crystal  space group  measured  theory  theoretical band gap [eV]
rhombohedral La₂O₃  No. 167  La2O3 (P-3m1): band gap = 5.5 eV  DFT (PBEsol)  3.7